According to DFT-LDA, Pb3O4 (Pbam) (+4.5% uniaxial strain along [010]) has an energy difference ΔE with respect to the unstrained lattice of 9.148 meV per atom and a σ (uniaxial, tension positive) of 3.911 GPa.

At the MACE-MPA-0 (machine-learned potential) level, Cs2KCo3Se6 (C2/m) (+2.4% biaxial strain in the (100) plane) shows an energy difference ΔE with respect to the unstrained lattice of 4.871 meV per atom and a direction-averaged in-plane stress σip (positive for tension) of 1.350 GPa.

According to DFT (PBEsol), Sc3As2S (Immm, No. 71) (-3% biaxial strain parallel to (100), zero out-of-plane strain) has an energy difference ΔE with respect to the unstrained lattice of 26.94 meV per atom and a direction-averaged in-plane stress σip (positive for tension) of -8.161 GPa.

According to PET-MAD-S 1.6 (machine-learned potential), Ta2TiCo9 (P-3m1, No. 164) ((0001) biaxial strain, ε = -3%) has an energy difference ΔE with respect to the unstrained lattice of 37.78 meV per atom and a direction-averaged in-plane stress σip (positive for tension) of -18.83 GPa.

At the OFR2 level, ordered In0.2Al0.8P0.2As0.8 (R3m, No. 160) ([0001] axis strained by +1.5%, remaining dimensions unchanged) shows an energy difference ΔE with respect to the unstrained lattice of 2.185 meV per atom and a σ (uniaxial, tension positive) of 2.129 GPa.

According to r2SCAN meta-GGA, Cu2InGaTe4 (I-4) (+1.5% biaxial strain in the (110) plane) has an energy difference ΔE with respect to the unstrained lattice of 3.950 meV per atom and a direction-averaged in-plane stress σip (positive for tension) of 1.445 GPa.

According to DFT (PBEsol), ordered BaSe0.75Te0.25 (I4/mmm, No. 139) (-0.5% uniaxial deformation along [110]) has an energy difference ΔE with respect to the unstrained lattice of 0.125 meV per atom and a σ (uniaxial, tension positive) of -0.216 GPa.

At the r2SCAN meta-GGA level, CaO3 (Aea2, No. 41) ((001) biaxial strain, ε = +0.5%) shows an energy difference ΔE with respect to the unstrained lattice of 0.244 meV per atom and a direction-averaged in-plane stress σip (positive for tension) of 0.657 GPa.